Calculated properties

Crystal, System, Functional, Bader charge of Zr (average) [e], Bader charge of O (average) [e]
Pca2₁ ZrO2, "(011) film, equibiaxial strain +1% (tensile positive)", r²SCAN+rVV10, 2.69, -1.35